* wurtzite GaN (P63mc), Be on Ga's site next to Be on Ga's site, charge -1, spin 1/2, about Cs symmetry, nucleus: Ga with 4 N at 1.95 Å, 5.13 Å from the atom with the most spin: r²SCAN on HSE06 geometries (remark: the isotropic part lacks core polarization; in a test radical the isotropic part was over 25% off the all-electron value) isotropic hyperfine parameter a(⁶⁹Ga) 2.58 MHz, ⁶⁹Ga anisotropic hyperfine parameter b (A∥ = a + 2b) 1.59 MHz
* β-Ga2O3 (No. 12), Sr_Ga, charge 0, spin 1/2, on the Ga site with 6 O at a mean 2.00 Å, about C1 symmetry, nucleus: Ga with 4 O at 1.81 to 1.90 Å, 1.9 Å from the atom with the most spin: DD-PBE0 on HSE06 geometries (remark: a lower, rearranged state exists; the isotropic part lacks core polarization) isotropic hyperfine parameter a(⁶⁹Ga) -61.4 MHz, ⁶⁹Ga anisotropic hyperfine parameter b (A∥ = a + 2b) 1.25 MHz